{"formula": "Rh2GeAs", "sg": "#31", "xc": "r2SCAN", "crystallographic density Dx [g/cc]": 9.57, "energy relative to the most stable decomposition products [meV/atom]": -20, "atomisation energy per atom [eV/atom]": 5.00, "density of states at the Fermi level [per eV per atom]": 0.16}
{"formula": "YNiSi3", "sg": "#65", "xc": "r²SCAN+rVV10", "width of the spectral range with hyperbolic behavior [eV]": 0.00, "metric chroma (C*)": 0.00, "CIELAB L*": 77, "colour coordinate a*": 0.00, "yellowness (b*)": 0.00, "smallest principal plasma frequency ħω_p [eV]": 2.61}
{"formula": "ZnAlBO4", "sg": "I-4", "xc": "HSE06", "computed direct band gap [eV]": 6.32, "crystallographic density Dx [g/cc]": 3.91, "energy relative to the most stable decomposition products [meV/atom]": 45}
{"formula": "Sc4NI5", "sg": "#12", "xc": "r²SCAN+rVV10", "ΔHf [eV/atom]": -1.38}